Formula	Case	Method	Remark	Result
4H-silicon carbide	Ge-on-Si substitution neighboring a C vacancy, 4H polytype, charge 0, on the C site with 4 Si at 1.89 Å and the Si site with 4 C at 1.89 to 1.90 Å, atom: Si with 3 C at 1.87 to 1.99 Å, 1.9 Å from the defect	r2SCAN	the vacancy's electrons may be shared out unevenly	Si Bader charge q (ground state) 1.99 e; Δq_Bader(Si) relative to the pristine bulk -0.77 e
2×1-reconstructed Si(100) slab with both atoms of every dimer singly F-terminated	Si atom (in H2ISi; bonded to 2 H and I, and to F of the surface) of reacted SiH2I2 (split into FH2ISi (with F from the slab, with no bond to the surface) and I (on Si)), at a coverage of 0.85/nm²	r2SCAN on r2SCAN+rVV10 geometries	other products may be lower	ground-state q_Bader(Si) 2.68 e; Bader charge on Si in the core-hole state, including the charge of the hole 1.84 e; extra electrons in the adsorbate's Bader volumes with the core hole relative to the ground state (overestimate of charge transfer) 0.24
uncovered (111) face of platinum	Si atom (bonded to 2 N and 2 C) of intact adsorbed SiMe2(NMe2)2, at a coverage of 0.94/nm²	r2SCAN on r2SCAN+rVV10 geometries	-	ground-state q_Bader(Si) 2.89 e; Bader charge on Si in the core-hole state, including the charge of the hole 2.25 e; extra electrons in the adsorbate's Bader volumes with the core hole relative to the ground state (overestimate of charge transfer) 0.52
Si0.5Ge0.5(100)-(2×1), with one Cl on each dimer atom	surface Si atom (bonded to Cl and 2 Ge, and to O of the adsorbate; 2.0 Å below the adsorbate-free surface's top heavy atom) beside reacted RuO4 (split into O2Ru (on Ge and Si), O (on Ge and Si) and O (on Si)), coverage 0.82 per nm²	r2SCAN on r2SCAN+rVV10 geometries	one random arrangement of the alloy; other products may be lower	ground-state q_Bader(Si) 1.90 e; Bader charge on Si in the core-hole state, including the charge of the hole 1.22 e